## ZrS$_{3}$ (zirconium trisulfide) [Cmcm, #63], at 1.5 GPa
HSE06+D3 results
average volume per atom: 20.5 Å3/atom

## Mg$_{5}$FeZr$_{6}$ [Immm, #71]
PET-OMat-S (machine-learned potential) results
lowest q = 0 optical phonon frequency ν$_{opt}$ (minus sign if imaginary): 25.57 cm^-1